Simulation summary

When a (110) slab of chalcopyrite CdGeP2 (6.1 Å film) is calculated with PBE, the ionization potential is 5.4 eV.
We ran PBEsol on a (010) slab of monoclinic ordered Zr0.5Ti0.5O2 (space group P2_1/m) (3.8 Å film) and found that its ionization potential is 7.6 eV.